| formula | case | method | remark | log10 of the ratio of the uptake rate on Ru(0001) to that on HfO$_{2}$ at 150 °C | log10 of the ratio of the uptake rate on Ru(0001) to that on HfO$_{2}$ at 250 °C | log10 of the ratio of the uptake rate on Ru(0001) to that on HfO$_{2}$ at 350 °C |
|---|---|---|---|---|---|---|
| bare Ru(0001) vs. a-HfO$_{2}$ (6.7 OH/nm²) | initial uptake of tetrakis(dimethylamido)hafnium after the inhibitor iodoethane (100 Pa; a layer with a one-molecule gap in each cell wherever it stays), precursor pressure of 10 Pa | transition-state theory on rev-vdW-DF2//r2SCAN+rVV10 (no better than guessing on published processes) | this method missed its lab check on sticking probabilities; first steps on ideal surfaces, not a film's selectivity; one patch of a glass that a learned potential made; this approach missed its lab check on selectivity; uptake on HfO2 may be too low; uptake on Ru(0001) may be too high | -4.2 | -5.4 | -6.1 |